## Ti_Al at the 180° (21-30) domain wall in wurtzite AlN, an IDB* with a kink every 2½ cells, whose step moves those kinks, charge +1, one defect per 82 Å² of wall
PBEsol on r2SCAN+rVV10 geometries results
remark: not checked against measurements; uncorrected for its images' field, which can attract the wall
domain-wall step barrier through the defect, easier direction: 0.726 eV
activation energy of the single wall step that crosses the defect, taken in the harder direction: 0.726 eV
maximum cumulative energy rise as the domain wall passes the defect, easier direction: 1.035 eV
overall activation energy for the domain wall to cross the defect, harder direction: 1.069 eV

## H_N at the 180° (11-20) domain wall in wurtzite AlN, the armchair inversion boundary, charge +2, one defect per 107 Å² of wall, wall moving held flat
r2SCAN on r2SCAN+rVV10 geometries results
remark: not checked against measurements; uncorrected for its images' field, which can attract the wall
domain-wall step barrier through the defect, easier direction: 1.747 eV
activation energy of the single wall step that crosses the defect, taken in the harder direction: 1.747 eV
maximum cumulative energy rise as the domain wall passes the defect, easier direction: 2.427 eV
overall activation energy for the domain wall to cross the defect, harder direction: 2.428 eV

## Si(Zr) substitutional point defect at the 180° domain wall with (010) wall plane in FE orthorhombic Pca2_1 ZrO2, with the tetragonal pattern reversed and the polar layers in register, which is locally Pbca, charge 0, defect at (0, 0, 0) of the non-polar parent's cell, one defect per 54 Å² of wall, wall moving with oxygen crossing the cation plane
LDA on r2SCAN+rVV10 geometries results
remark: not checked against measurements
domain-wall step barrier through the defect, easier direction: 0.178 eV
activation energy of the single wall step that crosses the defect, taken in the harder direction: 0.668 eV
maximum cumulative energy rise as the domain wall passes the defect, easier direction: 1.215 eV
overall activation energy for the domain wall to cross the defect, harder direction: 1.228 eV
energy barrier for moving the defect-free domain wall over the same wall area: 0.690 eV

## Bi replacing Ba at the 180° (100) DW in tetragonal-phase BaTiO3, with a and b clamped to SrTiO3, charge +1, defect at (0, 0, 0) of the non-polar parent's cell, one defect per 65 Å² of wall, wall moving held flat
r2SCAN+rVV10 results
remark: not checked against measurements; the defect partly reverses its neighbours; uncorrected for its images' field, which can attract the wall
domain-wall step barrier through the defect, easier direction: 0.143 eV
activation energy of the single wall step that crosses the defect, taken in the harder direction: 0.521 eV
maximum cumulative energy rise as the domain wall passes the defect, easier direction: 0.523 eV
overall activation energy for the domain wall to cross the defect, harder direction: 0.523 eV

## oxygen vacancy point defect sitting on the 180° wall between ferroelectric domains, wall plane (100), in the tetragonal phase of PbTiO3, with a and b clamped to SrTiO3, charge +2, defect at (0.5, 0.5, 0) of the non-polar parent's cell, one defect per 145 Å² of wall, wall moving held flat
LDA on r2SCAN+rVV10 geometries results
remark: not checked against measurements; uncorrected for its images' field, which can attract the wall; may not be converged with the cell's length
domain-wall step barrier through the defect, easier direction: 0.533 eV
activation energy of the single wall step that crosses the defect, taken in the harder direction: 0.535 eV
maximum cumulative energy rise as the domain wall passes the defect, easier direction: 1.173 eV
overall activation energy for the domain wall to cross the defect, harder direction: 1.173 eV

## C_N at the 180° (10-10) domain wall in wurtzite AlN, the zigzag inversion boundary IDB*, at +4% biaxial strain across the polar axis, charge -1, one defect per 94 Å² of wall, wall moving held flat
r2SCAN+rVV10 results
remark: not checked against measurements; uncorrected for its images' field, which can attract the wall
domain-wall step barrier through the defect, easier direction: 1.890 eV
activation energy of the single wall step that crosses the defect, taken in the harder direction: 1.908 eV
maximum cumulative energy rise as the domain wall passes the defect, easier direction: 2.064 eV
overall activation energy for the domain wall to cross the defect, harder direction: 2.091 eV

## N in place of O at the 180° domain wall on (010) in polar orthorhombic (Pca21) HfO2, with the tetragonal pattern kept and the polar layers in register, charge -1, defect at (0.25, 0.25, 0.25) of the non-polar parent's cell, 4-fold O site, one defect per 53 Å² of wall, wall moving with oxygen staying in its cation tetrahedron
r2SCAN+rVV10 results
remark: not checked against measurements; uncorrected for its images' field, which can attract the wall
domain-wall step barrier through the defect, easier direction: 0.236 eV
activation energy of the single wall step that crosses the defect, taken in the harder direction: 0.446 eV
maximum cumulative energy rise as the domain wall passes the defect, easier direction: 0.456 eV
overall activation energy for the domain wall to cross the defect, harder direction: 0.461 eV

## Hf(Zr) substitutional point defect at the 180° domain wall with (110) wall plane in FE orthorhombic Pca2_1 Hf0.5Zr0.5O2, with the tetragonal pattern reversed and the polar layers in register, cations ordered in planes that alternate along c, charge 0, defect at (0.5, 0, 0.5) of the non-polar parent's cell, one defect per 74 Å² of wall, wall moving with oxygen crossing the cation plane
HSE06 on r2SCAN+rVV10 geometries results
remark: not checked against measurements; depends on the cell's width
domain-wall step barrier through the defect, easier direction: 0.257 eV
activation energy of the single wall step that crosses the defect, taken in the harder direction: 0.283 eV
maximum cumulative energy rise as the domain wall passes the defect, easier direction: 0.301 eV
overall activation energy for the domain wall to cross the defect, harder direction: 0.308 eV
energy barrier for moving the defect-free domain wall over the same wall area: 0.283 eV

## As_N at the 180° (10-10) domain wall in wurtzite GaN, the zigzag inversion boundary IDB*, charge 0, one defect per 99 Å² of wall, wall moving held flat
r2SCAN+rVV10 results
remark: not checked against measurements
domain-wall step barrier through the defect, easier direction: 3.517 eV
activation energy of the single wall step that crosses the defect, taken in the harder direction: 3.568 eV
maximum cumulative energy rise as the domain wall passes the defect, easier direction: 3.687 eV
overall activation energy for the domain wall to cross the defect, harder direction: 3.713 eV
energy barrier for moving the defect-free domain wall over the same wall area: 3.439 eV

## oxygen vacancy point defect sitting on the 180° wall between ferroelectric domains, wall plane (100), in the tetragonal phase of BaTiO3, with a and b clamped to SrTiO3, charge +2, defect at (0.5, 0, 0.5) of the non-polar parent's cell, one defect per 65 Å² of wall, wall moving held flat
r2SCAN on r2SCAN+rVV10 geometries results
remark: not checked against measurements; uncorrected for its images' field, which can attract the wall
domain-wall step barrier through the defect, easier direction: 0.301 eV
activation energy of the single wall step that crosses the defect, taken in the harder direction: 0.301 eV
maximum cumulative energy rise as the domain wall passes the defect, easier direction: 0.314 eV
overall activation energy for the domain wall to cross the defect, harder direction: 0.315 eV

## F replacing O at the 180° (100) DW in tetragonal-phase PbTiO3, with a and b clamped to SrTiO3, charge +1, defect at (0, 0.5, 0.5) of the non-polar parent's cell, one defect per 65 Å² of wall, wall moving held flat
r2SCAN on r2SCAN+rVV10 geometries results
remark: not checked against measurements; uncorrected for its images' field, which can attract the wall
domain-wall step barrier through the defect, easier direction: 0.316 eV
activation energy of the single wall step that crosses the defect, taken in the harder direction: 0.377 eV
maximum cumulative energy rise as the domain wall passes the defect, easier direction: 0.419 eV
overall activation energy for the domain wall to cross the defect, harder direction: 0.419 eV

## proton bound to O at the 180° domain wall on (11-20) in R3c LiTaO3, the Y wall, charge +1, defect at (0.625, 0.875, 0.25) of the non-polar parent's rhombohedral cell, one defect per 81 Å² of wall
r2SCAN on r2SCAN+rVV10 geometries results
remark: not checked against measurements; the defect changes its form as the wall passes; uncorrected for its images' field, which can attract the wall
domain-wall step barrier through the defect, easier direction: 0.082 eV
activation energy of the single wall step that crosses the defect, taken in the harder direction: 0.123 eV
maximum cumulative energy rise as the domain wall passes the defect, easier direction: 0.524 eV
overall activation energy for the domain wall to cross the defect, harder direction: 0.575 eV